When Al substituting for Ga (site 5 of 8) in Ga8P2As5Sb (space group No. 6) (substitution level 1/16) is calculated with r2SCAN meta-GGA, the lattice constant a is 6.930 Å, the lattice constant b is 3.999 Å, the lattice constant c is 13.18 Å, the mean distance from the doped site to its 4 nearest neighbours is 2.451 Å and the change in volume per atom is 0.053 %.

We ran r2SCAN meta-GGA on Fe substituting for Mo in Mg-Mo-Ir compound MgMoIr2 (space group No. 123) (substitution level 1/8) and found that its lattice constant a is 2.861 Å, its lattice constant c is 7.236 Å, its mean distance from the doped site to its 12 nearest neighbours is 2.726 Å and its change in volume per atom is -0.509 %.

We ran HSE06 hybrid DFT on the (010) face of Cd4ZnS4Se (space group No. 44) (film 6.1 angstroms in thickness) and found that its electron affinity is 3.75 eV.

We ran HSE06 hybrid DFT on In substituting for Ti (site 3 of 3) in Li2Ti3O7 (space group P21/m) (1 in 12) (remark: doubtful: it includes the strain energy of another functional's geometry) and found that its substitution energy is 7.57 eV.